* MgCu (#99), neutral missing copper atom (14-fold site), 24-atom cell: PBEsol near-Fermi-level density of states (DOS, window half-width ≈ 0.4 eV) 0.340 states/eV per atom
* α-zirconium(11-20) slab, 8.0 Å film: r2SCAN near-Fermi-level density of states (DOS, window half-width ≈ 0.4 eV) 1.184 states/eV per atom
* TiMo3CN3 (#156): PBE near-Fermi-level density of states (DOS, window half-width ≈ 0.4 eV) 0.333 states/eV per atom
* BaCaAu2Si2 (#25), neutral nitrogen interstitial, 24-atom cell: LDA near-Fermi-level density of states (DOS, window half-width ≈ 0.4 eV) 0.494 states/eV per atom
* ZrMo2 (#141), titanium dopant on a zirconium site, under -0.8% of biaxial strain in the (001) plane, 1 in 8: rev-vdW-DF2 near-Fermi-level density of states (DOS, window half-width ≈ 0.4 eV) 0.637 states/eV per atom
* Co3Al2Fe (#164): PBEsol near-Fermi-level density of states (DOS, window half-width ≈ 0.4 eV) 0.466 states/eV per atom, DOS spin polarization near E_F 10.07 %, largest on-site spin moment 2.756 Bohr magnetons
* Mo4MnPtNi2 (#123): r2SCAN near-Fermi-level density of states (DOS, window half-width ≈ 0.4 eV) 0.639 states/eV per atom
* PtNiCuAl3 (#99), neutral aluminum-on-nickel antisite, 24-atom cell: PBEsol near-Fermi-level density of states (DOS, window half-width ≈ 0.4 eV) 0.268 states/eV per atom
* La2Al2I (#194), neutral missing iodine atom, 30-atom cell: PBE near-Fermi-level density of states (DOS, window half-width ≈ 0.4 eV) 0.550 states/eV per atom
* rock-salt indium phosphide, neutral indium-on-phosphorus antisite, 32-atom cell: PBEsol near-Fermi-level density of states (DOS, window half-width ≈ 0.4 eV) 0.382 states/eV per atom
* HfTiS2Se2 (P-3m1), Ta substituting for Hf, 1 in 4: PBE (remark: doubtful) near-Fermi-level density of states (DOS, window half-width ≈ 0.4 eV) 0.296 states/eV per atom
* PtAsCu6 (#225), cadmium dopant on a platinum site, 1 in 4: r2SCAN near-Fermi-level density of states (DOS, window half-width ≈ 0.4 eV) 0.355 states/eV per atom
* NbMo2S6 (Cm): rev-vdW-DF2 (remark: doubtful) near-Fermi-level density of states (DOS, window half-width ≈ 0.4 eV) 0.327 states/eV per atom
* Ta2NbC3 (#164): PBE near-Fermi-level density of states (DOS, window half-width ≈ 0.4 eV) 0.305 states/eV per atom
* Sn2Si3Ge5 (#8): PBE+D3(BJ) near-Fermi-level density of states (DOS, window half-width ≈ 0.4 eV) 0.079 states/eV per atom
* SrPbGe2O6 (#123): PBE+D3 (remark: doubtful) near-Fermi-level density of states (DOS, window half-width ≈ 0.4 eV) 0.017 states/eV per atom